| formula | space group | case | functional | defect formation energy [eV] |
|---|---|---|---|---|
| trigonal Ga4Al2P3As3 | P3m1 | neutral P antisite on the Al site (next to 4 P), 36-atom cell, from the pure elements | MACE-MPA-0 (machine-learned potential) | 2.5 |